[r²SCAN+rVV10] C12H18Au2CuN6 in P21, monoclinic: electrons per atom (filled shells, N 2p) = 3.7, band centre from the valence band top (filled shells, N 2p) = -4.19 eV, electrons per atom (filled shells, H 1s) = 0.7, band centre from the valence band top (filled shells, H 1s) = -5.17 eV
[r²SCAN] PdAu4Zn3 in I4/mmm, tetragonal: electrons per atom (filled shells, Pd 4d) = 9.5, band centre from the Fermi level (filled shells, Pd 4d) = -2.56 eV, electrons per atom (filled shells, Au 5d) = 9.8, band centre from the Fermi level (filled shells, Au 5d) = -4.91 eV, electrons per atom (filled shells, Zn 3d) = 10, band centre from the Fermi level (filled shells, Zn 3d) = -7.73 eV
[r²SCAN+rVV10] SrCaRhSi in R3m, rhombohedral: electrons per atom (filled shells, Rh 4d) = 8.7, band centre from the Fermi level (filled shells, Rh 4d) = -2.71 eV, electrons per atom (filled shells, Si 3p) = 3.3, band centre from the Fermi level (filled shells, Si 3p) = -2.88 eV
[r²SCAN+rVV10] SnP2Se3S3 in R3, rhombohedral: electrons per atom (filled shells, S 3p) = 4.5, band centre from the valence band top (filled shells, S 3p) = -2.76 eV